DFT results

Crystal	Space group	Method	Aggregate compressional wave velocity V$_{P}$ [km/s]	v$_{t}$ (polycrystal) [km/s]	Debye temperature from elastic wave velocities [K]
cubic FeBaO$_{3}$	No. 221	PET-OMat-S (machine-learned potential)	5.989	3.523	493.6
In$_{4}$Si$_{3}$O$_{12}$	No. 220	MACE-MPA-0 (machine-learned potential)	4.879	2.610	369.1
SrTe$_{2}$	No. 205	PET-OMat-S+D3(BJ) (machine-learned potential)	2.573	0.940	93.13
L12 Pt3Ni	Pm-3m	MACE-MPA-0 (machine-learned potential)	4.318	2.032	278.5